Crystal; System; Functional; Remark; Result
substrate-free ZrO2 film with a thickness of 6 cation layers, cut parallel to the (100) plane of the polar Pca21 crystal; polar axis: c, adsorbed HF: 1 per face, cell area: 26 Å²; PBEsol on r²SCAN+rVV10 geometries; not checked against measurements; "surface energy σ (mean of both faces, relative to the crystal and free HF at 0 K) 0.06 J m-2; E_form from bulk monoclinic P21/c and free molecular HF at 0 K 68.2 meV per cation; bulk energy of the parent phase with respect to monoclinic P21/c bulk 52.3 meV per cation; [E(slab + n HF) − E(bare slab) − n E(HF)]/n -2.244 eV"
freestanding HfO2 membrane with (100) faces and 6 cation layers, derived from the antipolar orthorhombic Pbca polymorph; O exchanged for NH on both surfaces at 2 per 26 Å² each, indexed to lattice parameters 10.0, 5.2 and 5.0 Å; PBEsol on r²SCAN+rVV10 geometries; not checked against measurements; "surface energy σ (mean of both faces, relative to the crystal and free NH3 and H2O at 0 K) 2.88 J m-2; energy with respect to the bulk monoclinic (P21/c) phase and isolated NH3 and H2O molecules at 0 K 830.3 meV per cation; bulk energy of the parent phase with respect to monoclinic P21/c bulk 42.3 meV per cation; substitution energy relative to the clean slab, per O replaced by NH, with NH3 as reactant and H2O as by-product (negative if exothermic) 0.765 eV"
a free-standing (110) film of 2 cation layers cut from tetragonal (P42/nmc) Hf0.5Zr0.5O2; indexed on a 3.6 × 3.6 × 5.2 Å cell, Hf and Zr in alternate planes, bare, held to its symmetry; r²SCAN on r²SCAN+rVV10 geometries; "not checked against measurements; keeps its phase only while its symmetry is held"; "surface energy σ (mean of both faces) 3.02 J m-2; relative energy with the bulk monoclinic (P21/c) phase set to zero 2582.0 meV per cation; absolute electrostatic potential energy difference between the vacuum regions on either side of the slab 0.00 eV"